Computed values

tetragonal Ba2SrRuS6 [I4/m, #87], under 1.5 GPa | DFT-r2SCAN (remark: doubtful: the average over energy may be far from the value at the Fermi level itself, and can even change the other way) | density of states within about 0.2 eV of the Fermi level: 0.365 states/eV per atom
BaSrGa2F10 [Imm2] | DFT-r2SCAN | energy of formation: -3.36 eV per atom
tetragonal Ba4SbTe2Cl [I4/mmm, #139] | DFT-PBEsol | calculated smallest direct gap: 0.454 eV
monoclinic C22H14N2 [P21/c, #14], under 3 GPa | r²SCAN+D3(BJ) | longest distance from N to its first shell of neighbours: 1.010 Å | change in volume: -11.91 %